First-principles data

PET-MAD-S 1.6+D3(BJ) (machine-learned potential) run on ZnMg2O3 (C2/m), (001) in-plane biaxial strain of -2% finished: V/N = 9.1 Å³ per atom